DFT results

Crystal	Case	Functional	Remark	Result
InGaZnO<sub>4</sub> (amorphous, low density, 5.24 g/cm³)	O atom (neighbours Zn at 1.91 Å (which has 3 O), Ga at 1.91 Å (3 O), Zn at 1.92 Å (4 O), Zn at 2.11 Å (4 O); 2.74 Å from the defect) at an O vacancy (charge 0; the missing O was bonded to 1 In, 1 Ga and 1 Zn; nearest metals In at 1.4 Å, Ga at 1.4 Å, Zn at 2.6 Å, Zn at 3.4 Å and Zn at 3.5 Å), broadening = 1 eV, energy calibrated to expt. ZnO peak	r2SCAN with a full core hole	such values missed their lab check; a learned potential made the glass	O K-edge absorption threshold (taken at a cross-section of 0.25 Mb) 532.30 eV; centre of gravity of the oxygen K-edge X-ray absorption spectrum over 528–548 eV 538.80 eV; photon energy of the 1st of 4 absorption maxima at the oxygen K edge 535.2 eV; photon energy of O K-edge absorption peak 2 of 4 537.2 eV; energy position of peak 3 of 4 in the O K-edge absorption spectrum 541.8 eV; position of the 4th of 4 absorption peaks at the O K edge 545.2 eV
amorphous indium gallium zinc oxide with an atomic ratio of In:Ga:Zn = 2:1:3	O atom (neighbours Zn at 1.90 Å (which has 4 O), In at 2.08 Å (5 O), In at 2.15 Å (6 O), In at 2.28 Å (6 O)), quenched, defect-free, sample ID 3, 1 eV broadening applied, energy calibrant: measured ZnO peak	LAK with a full core hole on r2SCAN geometries	such values missed their lab check; a learned potential made the glass	O K-edge absorption threshold (taken at a cross-section of 0.25 Mb) 531.71 eV; centre of gravity of the oxygen K-edge X-ray absorption spectrum over 528–548 eV 538.72 eV; photon energy of the 1st of 5 absorption maxima at the oxygen K edge 533.5 eV; photon energy of O K-edge absorption peak 2 of 5 535.7 eV; energy position of peak 3 of 5 in the O K-edge absorption spectrum 539.1 eV; position of the 4th of 5 absorption peaks at the O K edge 542.8 eV
amorphous indium gallium zinc oxide with an atomic ratio of In:Ga:Zn = 3:2:1	O atom (neighbours Ga at 1.80 Å (which has 4 O), Ga at 1.89 Å (3 O), Zn at 1.94 Å (4 O); 3.0 Å from the defect) at an O vacancy (charge 0; the missing O was bonded to 1 In, 1 Ga and 1 Zn; nearest metals Zn at 1.5 Å, Ga at 1.7 Å, In at 2.5 Å, In at 3.1 Å and Ga at 3.4 Å), broadening = 1 eV, energy calibrated to expt. ZnO peak	r2SCAN with a full core hole	such values missed their lab check; a learned potential made the glass	O K-edge absorption threshold (taken at a cross-section of 0.25 Mb) 532.25 eV; centre of gravity of the oxygen K-edge X-ray absorption spectrum over 528–548 eV 538.95 eV; photon energy of the 1st of 2 absorption maxima at the oxygen K edge 536.3 eV; photon energy of O K-edge absorption peak 2 of 2 538.0 eV
a-Ga<sub>2</sub>O<sub>3</sub>	O atom (of a hydroxyl; neighbours Ga at 1.88 Å (which has 4 O), Ga at 1.96 Å (5 O); H at 0.982 Å; 0.98 Å from the defect) at interstitial H (charge +1; as a hydroxyl; nearest metals Ga at 2.5 Å, Ga at 2.5 Å, Ga at 2.7 Å, Ga at 2.9 Å and Ga at 3.1 Å), broadening = 1 eV, energy calibrated to expt. ZnO peak	r2SCAN with a full core hole	such values missed their lab check; a learned potential made the glass	O K-edge absorption threshold (taken at a cross-section of 0.25 Mb) 534.17 eV; centre of gravity of the oxygen K-edge X-ray absorption spectrum over 528–548 eV 540.04 eV; photon energy of the 1st of 4 absorption maxima at the oxygen K edge 535.5 eV; photon energy of O K-edge absorption peak 2 of 4 538.2 eV; energy position of peak 3 of 4 in the O K-edge absorption spectrum 544.0 eV; position of the 4th of 4 absorption peaks at the O K edge 547.2 eV
amorphous In-Ga-Zn oxide (In:Ga:Zn = 5:1:3)	O atom (neighbours Ga at 1.93 Å (which has 4 O), Zn at 2.09 Å (5 O), In at 2.15 Å (5 O), In at 2.18 Å (6 O)), defect-free, quenched sample 2, 1 eV broadening, energy scale calibrated to ZnO's measured peak	LAK with a full core hole on r2SCAN geometries	such values missed their lab check; a learned potential made the glass	O K-edge absorption threshold (taken at a cross-section of 0.25 Mb) 532.19 eV; centre of gravity of the oxygen K-edge X-ray absorption spectrum over 528–548 eV 538.28 eV; photon energy of the 1st of 3 absorption maxima at the oxygen K edge 534.4 eV; photon energy of O K-edge absorption peak 2 of 3 536.4 eV; energy position of peak 3 of 3 in the O K-edge absorption spectrum 539.5 eV
amorphous In-Ga oxide (In:Ga = 1:2)	hydroxyl's O at interstitial H (charge +1)	r2SCAN with a full core hole	such values missed their lab check; a learned potential made the glass; some sites aren't minima in HSE06; some sites include a lasting rearrangement of the glass	O K-edge XANES onset at 0.25 Mb (mean of the 10 sites with 1 In and 1 Ga nearest neighbours, broadened by 1 eV, energy scale aligned to the measured ZnO peak) 533.60 eV; O K-edge XANES onset at 0.25 Mb (mean of the 4 sites with 1 In and 2 Ga nearest neighbours, broadened by 1 eV, energy scale aligned to the measured ZnO peak) 533.98 eV; O K-edge NEXAFS centroid position (528 to 548 eV, broadened by 1 eV, energy axis calibrated on the experimental ZnO peak, mean of 32 absorbing sites) 539.56 eV; normalized first moment of the O K-edge XAS over 528–548 eV (1 eV broadening, energy axis aligned to the experimental ZnO peak, lowest of 32 sites) 538.96 eV; spectral centre of mass of the O K-edge absorption (528 to 548 eV, 1 eV smearing, calibrated using the measured peak of ZnO, maximum among 32 sites) 539.97 eV; 1σ of the O K-edge XANES centroid (N = 32 sites) 0.23 eV
non-crystalline Ga-Zn oxide of metal composition Ga:Zn = 1:5	O atom (of a hydroxyl; neighbours Zn at 1.99 Å (which has 4 O), Zn at 2.00 Å (5 O), Zn at 2.07 Å (5 O); H at 1.008 Å; 1.01 Å from the defect) at interstitial H (charge +1; as a hydroxyl; nearest metals Zn at 2.4 Å, Zn at 2.5 Å, Zn at 2.5 Å, Zn at 2.6 Å and Zn at 2.8 Å), broadening = 1 eV, energy calibrated to expt. ZnO peak	r2SCAN with a full core hole	such values missed their lab check; a learned potential made the glass; includes a lasting rearrangement of the glass	O K-edge absorption threshold (taken at a cross-section of 0.25 Mb) 533.73 eV; centre of gravity of the oxygen K-edge X-ray absorption spectrum over 528–548 eV 540.04 eV; photon energy of the 1st of 2 absorption maxima at the oxygen K edge 535.8 eV; photon energy of O K-edge absorption peak 2 of 2 539.1 eV
amorphous In-Zn oxide (In:Zn = 2:1)	O atom (neighbours In at 2.12 Å (which has 5 O), In at 2.15 Å (6 O), In at 2.39 Å (6 O), In at 2.40 Å (6 O)), defect-free, quenched sample 2, 1 eV broadening, energy scale calibrated to ZnO's measured peak	LAK with a full core hole on r2SCAN geometries	such values missed their lab check; a learned potential made the glass	O K-edge absorption threshold (taken at a cross-section of 0.25 Mb) 531.32 eV; centre of gravity of the oxygen K-edge X-ray absorption spectrum over 528–548 eV 537.71 eV; photon energy of the 1st of 3 absorption maxima at the oxygen K edge 533.1 eV; photon energy of O K-edge absorption peak 2 of 3 537.2 eV; energy position of peak 3 of 3 in the O K-edge absorption spectrum 539.5 eV